First-principles data

Compound; Space group; Case; Theory; Result
HfZrPt4Ni2; I4/mmm; -; PBEsol; "electronic DOS in a window of about ±0.4 eV centered on the Fermi energy 0.338 states/eV per atom; G_Hill 112.2 GPa; polycrystalline Young's modulus (Hill) 290.2 GPa; largest normal-mode wavenumber at the simulation cell's Brillouin-zone center 219.9 cm^-1; HfPt2Ni–ZrPt2Ni mixing energy (P4/mmm endmembers as reference) 0.757 meV atom⁻¹; Poisson's ratio (Voigt–Reuss–Hill average) 0.294"
Hf2Se2TeS; Pm; -; rev-vdW-DF2; electronic DOS in a window of about ±0.4 eV centered on the Fermi energy 0.116 states/eV per atom
Nb6As5P; P-62m; on the lattice of Mo6As5P; PBEsol; electronic DOS in a window of about ±0.4 eV centered on the Fermi energy 0.298 states/eV per atom
Mo5Si; Cmmm; -; LDA; electronic DOS in a window of about ±0.4 eV centered on the Fermi energy 0.802 states/eV per atom
Ta4HfNb3C4; P1; -; r²SCAN; "electronic DOS in a window of about ±0.4 eV centered on the Fermi energy 0.402 states/eV per atom; G_Hill 121.0 GPa; polycrystalline Young's modulus (Hill) 310.7 GPa; largest normal-mode wavenumber at the simulation cell's Brillouin-zone center 664.9 cm^-1; TaNbC–TaHfC mixing energy (C2/m endmembers as reference) -1.279 meV atom⁻¹; Poisson's ratio (Voigt–Reuss–Hill average) 0.283"
Ga7NSb6; R3m; -; r²SCAN; electronic DOS in a window of about ±0.4 eV centered on the Fermi energy 0.110 states/eV per atom
Ti5S2Se6Te2; P3m1; +1% biaxial strain in the (0001) plane; HSE06; electronic DOS in a window of about ±0.4 eV centered on the Fermi energy 0.252 states/eV per atom
BaGeP2Se8; C2/m; -; TM; electronic DOS in a window of about ±0.4 eV centered on the Fermi energy 0.268 states/eV per atom
PtAgBi2; P-3m1; -; HSEsol; electronic DOS in a window of about ±0.4 eV centered on the Fermi energy 0.296 states/eV per atom
Nb5TaC3N3; P3m1; -; PBEsol; "electronic DOS in a window of about ±0.4 eV centered on the Fermi energy 0.393 states/eV per atom; G_Hill 167.9 GPa; polycrystalline Young's modulus (Hill) 430.5 GPa; second-order elastic constant C11 591.5 GPa; second-order elastic constant C12 201.0 GPa; second-order elastic constant C13 184.4 GPa"
Hf4CoZn; P4/mmm; -; GAM; electronic DOS in a window of about ±0.4 eV centered on the Fermi energy 0.804 states/eV per atom
InGaAl4N5As; Cm; -; r²SCAN; "electronic DOS in a window of about ±0.4 eV centered on the Fermi energy 0.041 states/eV per atom; largest normal-mode wavenumber at the simulation cell's Brillouin-zone center 754.2 cm^-1; Ga2Al4N5As–In2Al4N5As mixing energy (Cm endmembers as reference) -13.58 meV atom⁻¹"